With rev-vdW-DF2, we obtain for the band of the O-H stretch of weakly hydrogen-bonded OH bonded to Hf and Si (mixed with the O-H stretch of hydrogen-bonded OH bonded to Si; one mode per cell) at the reacting site after the step O-HfCl3* + HCOOH → O-HfCl2(O2CH)* + HCl (earlier: HfCl4 binds at O-H and loses Cl as HCl) on Q³ α-cristobalite SiO₂(101) surface (4.9 SiOH nm⁻²) (in-plane cell area of 1.6 nm²) (remark: not checked against measurements; the product may have lower forms) an IIR per cell (E ⊥ surface) of 0.0 km/mol.